formula & system & theory & remark & result \\
\hline
Re_6 on Si(111) terminated with 1 ML CH$_3$, counted as one CH$_3$ per top Si atom & minimum-energy configuration found, non-reacted with the surface & rev-vdW-DF2 & the same calculation in r2SCAN+rVV10 missed its lab check; rests on an intact structure that is metastable against reacting with the surface & binding energy per atom against isolated adatoms (positive if bound) 4.44 eV; energy to detach one atom as an isolated adatom 7.70 eV; energy to split into adsorbed clusters of 4 and 2 atoms 8.58 eV; energy to split into adsorbed clusters of 3 and 3 atoms 9.75 eV \\
a 4-atom Mn cluster on β-Si3N4(10-10) with 4.5 NH2 and 4.5 NH per nm² & lowest form found, unreacted with the surface & rev-vdW-DF2 & the same calculation in r2SCAN+rVV10 missed its lab check; may include a change of the surface itself; its magnetic state differs between methods & binding energy per atom against isolated adatoms (positive if bound) 0.94 eV; energy to detach one atom as an isolated adatom 1.61 eV; binding energy per atom against free atoms (positive if bound) 1.56 eV; energy to split into adsorbed clusters of 2 and 2 atoms 2.10 eV \\
Al_2 cluster on the bare buckled-dimer Ge(100) surface in its p(2×2) cell & minimum-energy configuration found, non-reacted with the surface & r2SCAN+rVV10 & this method missed its lab check; may include a change of the surface itself; the intact adatom is only metastable & binding energy per atom against isolated adatoms (positive if bound) 0.63 eV; energy to detach one atom as an isolated adatom 1.27 eV \\
Pd5 adsorbed on single-layer 1T-PtSe$_2$ & minimum-energy configuration found, non-reacted with the surface & rev-vdW-DF2 & the same calculation in r2SCAN+rVV10 missed its lab check; rests on an intact structure that is metastable against reacting with the surface & binding energy per atom against isolated adatoms (positive if bound) 0.31 eV; energy to detach one atom as an isolated adatom 0.45 eV; energy per atom relative to the bulk metal 1.26 eV; binding energy per atom against free atoms (positive if bound) 2.76 eV; energy to split into adsorbed clusters of 3 and 2 atoms 0.72 eV \\
ZrN(100)-supported Sn_5 cluster (bare support) & minimum-energy configuration found, non-reacted with the surface & GGA-PBEsol & the same calculation in r2SCAN+rVV10 missed its lab check & binding energy per atom against isolated adatoms (positive if bound) -0.03 eV; energy to detach one atom as an isolated adatom -0.10 eV; energy to split into adsorbed clusters of 3 and 2 atoms -0.20 eV \\
RuO$_2$(110)-supported Pt_6 cluster (bare support) & minimum-energy configuration found, non-reacted with the surface & GGA-PBEsol & the same calculation in r2SCAN+rVV10 missed its lab check; the slab's magnetism may be an artefact & binding energy per atom against isolated adatoms (positive if bound) 1.50 eV; energy to detach one atom as an isolated adatom 1.61 eV; energy per atom relative to the bulk metal 1.24 eV; energy to split into adsorbed clusters of 4 and 2 atoms 2.24 eV; energy to split into adsorbed clusters of 3 and 3 atoms 2.96 eV \\
Mn_5/m-HfO$_2$(-111) with 2.3 terminal OH/nm² and 2.3 bridging OH/nm² & minimum-energy configuration found, non-reacted with the surface & r2SCAN+rVV10 & this method missed its lab check; rests on an intact structure that is metastable against reacting with the surface & binding energy per atom against isolated adatoms (positive if bound) 0.61 eV; energy to detach one atom as an isolated adatom 0.68 eV; binding energy per atom against free atoms (positive if bound) 1.97 eV; energy to split into adsorbed clusters of 3 and 2 atoms 0.63 eV \\
Co_3 cluster adsorbed on the α-cristobalite SiO$_2$(101) surface at a coverage of 4.9 single silanols/nm² & minimum-energy configuration found, non-reacted with the surface & GGA-PBEsol & the same calculation in r2SCAN+rVV10 missed its lab check; may include a change of the surface itself; rests on an intact structure that is metastable against reacting with the surface & binding energy per atom against isolated adatoms (positive if bound) 1.82 eV; energy to detach one atom as an isolated adatom 2.56 eV; energy per atom relative to the bulk metal 3.19 eV; binding energy per atom against free atoms (positive if bound) 2.63 eV \\
NiAl(110)-supported Sb_3 cluster (bare support) & minimum-energy configuration found, non-reacted with the surface & r2SCAN+rVV10 & this method missed its lab check & binding energy per atom against isolated adatoms (positive if bound) 0.08 eV; energy to detach one atom as an isolated adatom 0.15 eV; binding energy per atom against free atoms (positive if bound) 3.79 eV \\
MgO(100)-supported Mn_2 cluster (bare support) & minimum-energy configuration found, non-reacted with the surface & r2SCAN+rVV10 & this method missed its lab check & binding energy per atom against isolated adatoms (positive if bound) 0.34 eV; energy to detach one atom as an isolated adatom 0.68 eV; binding energy per atom against free atoms (positive if bound) 1.32 eV \\
RuAl(110)-supported Al_5 cluster (bare support) & minimum-energy configuration found, non-reacted with the surface & RPBE & the same calculation in r2SCAN+rVV10 missed its lab check; a larger cell may hold a lower, longer shape & binding energy per atom against isolated adatoms (positive if bound) 0.00 eV; energy to detach one atom as an isolated adatom 0.09 eV; energy per atom relative to the bulk metal -0.61 eV; binding energy per atom against free atoms (positive if bound) 3.77 eV; energy to split into adsorbed clusters of 3 and 2 atoms -0.13 eV \\
Fe2 adsorbed on single-layer 1T-SnS$_2$ & putative global minimum, including any reaction with the surface & r2SCAN+rVV10 & this method missed its lab check; an atom lies within the surface; it reacts with the surface, and a lower structure may well be missing; its magnetic state differs between methods & binding energy per atom against isolated adatoms (positive if bound) 0.19 eV; energy per atom relative to the bulk metal 1.00 eV; binding energy per atom against free atoms (positive if bound) 3.89 eV \\
Re_4 cluster on the clean distorted cubic TaN(100) surface & minimum-energy configuration found, non-reacted with the surface & RPBE & the same calculation in r2SCAN+rVV10 missed its lab check; rests on an intact structure that is metastable against reacting with the surface; a soft, vacancy-free slab, unlike the real crystal & binding energy per atom against isolated adatoms (positive if bound) 1.30 eV; energy to detach one atom as an isolated adatom 2.15 eV; energy per atom relative to the bulk metal 2.24 eV; binding energy per atom against free atoms (positive if bound) 4.81 eV; energy to split into adsorbed clusters of 2 and 2 atoms 2.45 eV \\
Au_4 cluster supported on a MoSe$_2$ monolayer & minimum-energy configuration found, non-reacted with the surface & rev-vdW-DF2 & the same calculation in r2SCAN+rVV10 missed its lab check & binding energy per atom against isolated adatoms (positive if bound) 1.15 eV; energy to detach one atom as an isolated adatom 1.83 eV; energy per atom relative to the bulk metal 1.28 eV; binding energy per atom against free atoms (positive if bound) 2.09 eV; energy to split into adsorbed clusters of 2 and 2 atoms 1.11 eV \\